Computed values

Crystal, Symmetry, Theory, Remark, Total magnetic moment per atom [Bohr magnetons per atom]
Al2 Fe4 Ti1 W1, "P4/mmm, No. 123", r2SCANh, -, 0.0
Cu6 Ga1 Ge1, "R-3m, No. 166", r²SCAN, -, 0.0
Al8 As1 P7, "P2/m, No. 10", r²SCAN, -, 0.0
CdZn3O4, P21, r²SCAN, -, 0.0
As1 O47 Zr24, "P1, No. 1", r²SCAN, -, 0.0
SrGe, P212121, r²SCAN, -, 0.0
C1 N2 Pb2 Sc4, "P-3m1, No. 164", r²SCAN, the magnetic order is undecided, 0.1
Cu1 N8 Ti10, "P1, No. 1", r²SCAN, -, 0.0